DFT results

r2SCAN+rVV10 predicts that a surface O atom (bonded to Ti, and to Ti of the adsorbate; accepting an H bond from O; level with the adsorbate-free surface's top heavy atom) beside the adsorbed product of the step O-Ti(NMe2)3* + OH → O-Ti(NMe2)2(OH)* + NMe2 (earlier: Ti(NMe2)4 binds at O-H and loses NMe2 as HNMe2) on hydroxylated anatase TiO2(001) surface (4.7 terminal OH/nm²) (adsorption density 0.78 nm⁻²) (remark: the real surface's full reconstruction is left out; the product may have lower forms) has a bond length O-Ti of 1.78 Å, a bond length O-Ti (to the adsorbate) of 1.92 Å and a hydrogen-bond length from H to its acceptor (accepted from O) of 1.57 Å.